[r2SCAN+rVV10] one N atom on free-standing graphene with a Stone-Wales defect, at the transition state for passing through (remark: bonds of the sheet break open): harmonic wavenumber of the guest with the sheet held still (highest mode) = 969 cm-1, harmonic wavenumber of the guest with the sheet held still (2nd highest mode) = 745 cm-1, harmonic wavenumber of the guest with the sheet held still (3rd highest mode) = 499 cm-1
[DFT-PBEsol] β-Si3N4(0001) with 6.0 NH2 and 6.0 NH per nm², band of the antisymmetric N-H stretch of weakly hydrogen-bonded NH2 bonded to Si (7 modes per cell) at the reacting site before the step N-H* + HfI4 → N-HfI3* + HI, 1.5 nm² cell: mean length of the stretching bonds = 1.023 Å